First-principles data

| Crystal | Case | Theory | Remark | Anisotropic component (A∥ − A_iso)/2 of the ⁹¹Zr hyperfine tensor [MHz] |
|---|---|---|---|---|
| baddeleyite (ZrO2) | carbon atom occupying an oxygen lattice site complexed with a carbon atom occupying an oxygen lattice site, charge -1, spin 1/2, on the O site with 4 Zr at a mean 2.21 Å and the O site with 3 Zr at a mean 2.09 Å, about C1 symmetry, nucleus: Zr with 5 O at 2.04 to 2.51 Å and 2 C at 2.14 to 2.18 Å, 2.18 Å from the atom with the most spin | DD-PBE0 on HSE06 geometries | hardly checked against measurements for such a metal; this charge is never the stable one; the orbital term is left out, and may be large; the isotropic part lacks core polarization | 0.72 |